First-principles data

| Crystal | Space group | Method | Result |
|---|---|---|---|
| indium(I) iodide | Cmcm, orthorhombic | r2SCAN meta-GGA | lightest principal electron mass 0.18 mₑ; electron effective mass in the heaviest direction 0.53 mₑ; electron density-of-states effective mass 0.44 mₑ; vertical energy gap from the conduction band edge to the next band up 0.94 eV; smallest splitting between the lowest and next conduction bands near the conduction band minimum 0.77 eV; magnitude of the exchange splitting of the conduction band edge 0.00 eV |
| lithium hexahydridoplatinate(IV) | Fm-3m, cubic | r2SCAN meta-GGA | lightest principal electron mass 0.39 mₑ; electron effective mass in the heaviest direction 0.39 mₑ; electron density-of-states effective mass 0.85 mₑ; vertical energy gap from the conduction band edge to the next band up 4.91 eV; smallest splitting between the lowest and next conduction bands near the conduction band minimum 4.79 eV; lowest hole effective mass in any crystal direction 0.69 mₑ |
| LiSi6S | R-3m, rhombohedral | r2SCAN+rVV10 | lightest principal electron mass 0.24 mₑ; electron effective mass in the heaviest direction 3.64 mₑ; electron density-of-states effective mass 1.98 mₑ; vertical energy gap from the conduction band edge to the next band up 0.24 eV; smallest splitting between the lowest and next conduction bands near the conduction band minimum 0.19 eV; magnitude of the exchange splitting of the conduction band edge 0.00 eV |
| Tl2Sn2S3 | C2/c, monoclinic | r2SCAN meta-GGA | lightest principal electron mass 0.21 mₑ; electron effective mass in the heaviest direction 0.82 mₑ; electron density-of-states effective mass 0.40 mₑ; vertical energy gap from the conduction band edge to the next band up 0.40 eV; smallest splitting between the lowest and next conduction bands near the conduction band minimum 0.37 eV; lowest hole effective mass in any crystal direction 0.42 mₑ |